According to r²SCAN, neutral Hf_Ca in tetragonal Ca2HfPt7P3 in #119 (26-atom cell) has a DOS near EF (about ±0.4 eV) of 0.358 states/eV per atom.
According to HISS, V substituting for In in Pd3In in Pm-3m (1 in 8) has a DOS near EF (about ±0.4 eV) of 0.380 states/eV per atom.
At the r²SCAN level, neutral V_N in hexagonal Sr3RhN3 in #176 (28-atom cell) shows a DOS near EF (about ±0.4 eV) of 0.572 states/eV per atom.
At the r2SCAN+SOC level, a neutral V-on-Ru antisite (site 1 of 3) in V2Ru3Ir3 in Pm (32-atom cell) shows a DOS near EF (about ±0.4 eV) of 0.865 states/eV per atom.